compound  system  method  remark  result
H-terminated Si(110) (one H per surface Si atom)  band of the rock of CH3 bonded to Si (mixed with the antisymmetric Si-C stretch of CH3 bonded to Si; the 3rd highest in wavenumber of 3 such; 2 modes per cell) at the reacting site after the step Si-H* + SiMe3(NMe2) → Si-SiMe3* + HNMe2, cell covering 1.3 square nanometres  r2SCAN+rVV10  not checked against measurements; this method's intensities are noisy on Si and Ge, and weak ones by twofold or more; the product may have lower forms  infrared intensity (per cell, field normal to the surface) 0.3 km/mol
α-cristobalite SiO2(101) with 4.9 single silanols per nm²  band of the antisymmetric Si-C stretch of CH3 bonded to Si (mixed with the rock of CH3 bonded to Si; skeletal bend at Si bonded to two C, N and O; one mode per cell) at the reacting site after the step O-H* + SiMe2(NMe2)2 → O-SiMe2(NMe2)* + HNMe2, 1.6 nm² cell  PBEsol  not checked against measurements; the product may have lower forms; rough, from few k-points  infrared intensity (per cell, summed over both in-plane directions) 110 km/mol